Simulation summary

[RPBE] gamma''-iron mononitride(1 1 0) surface, 4.4 Å film (remark: doubtful): WF = 4.2 eV
[DFT-LDA] HfTiN2(0 1 0) surface (C2/m), 6.1 Å film: WF = 3.6 eV
[PW91] GeTe (germanium telluride) (P63/mmc), (10-10)-oriented surface, 18.4 Å film: WF = 4.4 eV [experimental value: GeTe (R3m): work function 4.8 eV (2e+20 carriers per cm³, p-type, from Al-Al2O3-GeTe junction, tunnelling)]
[rev-vdW-DF2] YRu2Si2 (I4/mmm), (100) surface, 4.1 Å film: WF = 4.6 eV
[DFT (PBEsol)] Zr8S8Te5Se3, ultrathin sheet (remark: doubtful): WF = 4.9 eV
[DFT (PBEsol)] NiAl (nickel monoaluminide), (110) slab, about 12 Å thick: WF = 4.8 eV
[rev-vdW-DF2] GeBi2Te4 (R3m), ultrathin sheet, 2 layers (remark: doubtful): WF = 4.5 eV
[DFT (PBE)] AlTaCSi (R3m), (11-20) surface, 4.6 Å film: WF = 4.1 eV
[DFT (PBE)] MgCdSe2(11-20) surface (R-3m), 5.9 Å film: WF = 4.6 eV
[DFT (PBEsol)] rock-salt scandium nitride(0 0 1) surface, 13.4 Å film: WF = 3.6 eV
[rSCAN] Li3Al2, (10-11) film, about 11 Å thick ({411} on the underlying cubic axes): WF = 3.4 eV
[DFT (PBEsol)] TaNb2C3(0 1 0) surface (Immm), 6.7 Å film: WF = 3.6 eV
[DFT (r2SCAN)] VWGe2Si2 (P4/mmm), (110) surface, 4.6 Å film: WF = 4.5 eV
[DFT (PBEsol)] Hf2ZrC3(10-10) surface (P-3m1), 11.3 Å film: WF = 3.9 eV
[vdW-DF-cx] BaSrSi4(1 0 0) surface (I-4m2), 6.7 Å film: WF = 2.8 eV
[DFT-LDA] PdPt5Ge3(0 1 0) surface (Amm2), 17.6 Å film: WF = 5.4 eV
[DFT (r2SCAN)] TiCd(1 0 0) surface (P4/nmm), 7.2 Å film: WF = 3.7 eV
[DFT (r2SCAN)] YCI, point defect N_C in a sheet, 25% N (remark: doubtful): WF = 4.2 eV
[DFT (PBE)] NbS2 (niobium disulfide), neutral point defect Va_Nb in a sheet, 36-atom cell: WF = 5.6 eV
[DFT (PBE)] D023-ZrGa3(1 0 0) surface (I4/mmm), 8.0 Å film: WF = 4.1 eV
[hybrid DFT (HSE06)] B20 RuGe (P213), (001) surface, 9.8 Å film: WF = 4.7 eV
[DFT (r2SCAN)] CoCu4, (100) slab, about 7 Å thick ({211} on the underlying cubic axes), with Ag for the outermost Cu: WF = 4.4 eV
[DFT (PBEsol)] IrCoNiSi6 (I4mm), (100) surface, 5.7 Å film: WF = 4.9 eV
[rev-vdW-DF2] MoB2 (molybdenum diboride), (11-20) slab, about 11 Å thick, with W for the outermost Mo: WF = 5.5 eV